Calculated properties

With PET-OMat-S (machine-learned potential), we obtain for Al3 As1 P1 Sb1 in P3m1 an arithmetic mean of the Voigt and Reuss shear moduli of 35.91 GPa, a Hill Young's modulus EH of 90.48 GPa, a C11 of 114.1 GPa, a C12 of 37.25 GPa, a C13 of 32.71 GPa and a C33 of 132.6 GPa. Calculations on lonsdaleite (C) in P6₃/mmc with GFN1-xTB (tight binding) yield an arithmetic mean of the Voigt and Reuss shear moduli of 513.4 GPa, a Hill Young's modulus EH of 1164 GPa, a C11 of 1258 GPa, a C12 of 215.1 GPa, a C13 of 94.84 GPa and a C33 of 1437 GPa. As measured, C (diamond, Fd-3m) has a shear modulus of 535 GPa (Voigt-Reuss-Hill average) and a Young's modulus of 1180 GPa. Calculations on Cd1 Mg1 O4 Zn2 in Pm with MACE-MPA-0 (machine-learned potential) yield an arithmetic mean of the Voigt and Reuss shear moduli of 31.98 GPa, a Hill Young's modulus EH of 87.32 GPa, a Poisson's ratio (Hill) of 0.365, a longitudinal wave speed cL in a polycrystal of 5.413 km s⁻¹, a transverse sound velocity vt of the polycrystalline aggregate of 2.495 km s⁻¹ and a θD from elastic constants of 352.4 K. Calculations on LaGaGe in P-6m2 with MACE-MPA-0 (machine-learned potential) yield an arithmetic mean of the Voigt and Reuss shear moduli of 42.96 GPa, a Hill Young's modulus EH of 106.3 GPa, a C11 of 115.4 GPa, a C12 of 44.39 GPa, a C13 of 42.25 GPa and a C33 of 118.7 GPa.